Simulation summary

NaGe3P3 [Pmc21, No. 26] / r2SCAN, of the electrons alone, at long wavelengths / birefringence: 0.557 / refractive index: 2.936
KPb2SbTe4 [P63/mmc, No. 194] / r2SCAN, of the electrons alone / birefringence: 1.400 / refractive index: 3.971